Simulation summary

When monoclinic Sb4Te3 (C2/m, monoclinic) is calculated with rev-vdW-DF2, the theoretical gap between filled and empty levels is 0.000 eV. We ran r²SCAN0 on monoclinic gallium bismuth selenide (Ga8BiSe7) (C2/m, monoclinic) (close dopant pair) and found that its theoretical gap between filled and empty levels is 1.232 eV. When Ni at the Fe position in cubic intermetallic ZrFeZn4 (F-43m, cubic) (substituted fraction x = 1/4) is calculated with DFT-HSE06, the theoretical gap between filled and empty levels is 0.000 eV. We ran DFT-HSE06 on Ge substituting for As in a sheet of AsP (25% Ge) and found that its theoretical gap between filled and empty levels is 0.000 eV.